{"formula": "MgBeZn2O4", "sg": "I-42m", "xc": "HSE06 hybrid DFT", "remark": "without LO-TO splitting", "highest phonon wavenumber at q = 0 (without LO–TO splitting) [1/cm]": 651}
{"formula": "LaScGe2O7", "sg": "C2", "xc": "SevenNet-0+D3(BJ) (machine-learned potential)", "remark": "without LO-TO splitting", "highest phonon wavenumber at q = 0 (without LO–TO splitting) [1/cm]": 792}
{"formula": "In4Al3As2Bi5", "sg": "R3m", "case": "in the In4Al3As2Sb5 lattice", "xc": "r2SCAN meta-GGA", "remark": "without LO-TO splitting", "highest phonon wavenumber at q = 0 (without LO–TO splitting) [1/cm]": 362}
{"formula": "intermetallic V6Pd2CuAu", "sg": "Amm2", "case": "-1% [001] uniaxial strain", "xc": "SevenNet-0 (machine-learned potential)", "remark": "without LO-TO splitting", "highest phonon wavenumber at q = 0 (without LO–TO splitting) [1/cm]": 328}
{"formula": "scandium zirconium tin carbide (ScZrSnC)", "sg": "P-6m2", "xc": "PET-OMAD-S (machine-learned potential)", "remark": "without LO-TO splitting", "highest phonon wavenumber at q = 0 (without LO–TO splitting) [1/cm]": 504}
{"formula": "indium gadolinium platinum germanide (InGdPtGe2)", "sg": "I-4m2", "xc": "SevenNet-l3i5 (machine-learned potential)", "remark": "without LO-TO splitting", "highest phonon wavenumber at q = 0 (without LO–TO splitting) [1/cm]": 227}
{"formula": "intermetallic Pt3Ni2In", "sg": "P4/mmm", "case": "in the Pt3Ni2Au lattice", "xc": "DFT (PBEsol)", "remark": "without LO-TO splitting", "highest phonon wavenumber at q = 0 (without LO–TO splitting) [1/cm]": 246}
{"formula": "intermetallic ScPt2Ga", "sg": "I4/mmm", "xc": "DFT (PBEsol)", "remark": "without LO-TO splitting", "highest phonon wavenumber at q = 0 (without LO–TO splitting) [1/cm]": 276}
{"formula": "intermetallic TaVFe4Ga2", "sg": "I4/mmm", "xc": "MACE-MPA-0 (machine-learned potential)", "remark": "without LO-TO splitting", "highest phonon wavenumber at q = 0 (without LO–TO splitting) [1/cm]": 264}
{"formula": "Ag2TaAsO6", "sg": "P-1", "case": "on the lattice of Ag2VAsO6", "xc": "DFT (PBEsol)", "remark": "without LO-TO splitting", "highest phonon wavenumber at q = 0 (without LO–TO splitting) [1/cm]": 923}
{"formula": "intermetallic Ti3Sn", "sg": "Pm-3m", "case": "+1.6% biaxial strain parallel to (001)", "xc": "BEEF-vdW", "remark": "without LO-TO splitting", "highest phonon wavenumber at q = 0 (without LO–TO splitting) [1/cm]": 257}
{"formula": "hcp gold", "sg": "P63/mmc", "xc": "EAM (force field)", "remark": "without LO-TO splitting", "highest phonon wavenumber at q = 0 (without LO–TO splitting) [1/cm]": 117}